Calculated properties

crystal; system; functional; remark; ¹⁷⁷Hf Fermi contact hyperfine interaction [MHz]; dipolar ¹⁷⁷Hf hyperfine coupling constant T (A∥ = a_iso + 2T) [MHz]
m-HfO₂; nearest-neighbor Lu_Hf–Si_Hf pair, charge 0, spin 1/2, about C1 symmetry, nucleus: Hf with 7 O at 2.02 to 2.32 Å, 2.11 Å from the atom with the most spin; r²SCAN on HSE06 geometries; "a lower, rearranged state exists; the isotropic part lacks core polarization"; -11.1; 0.64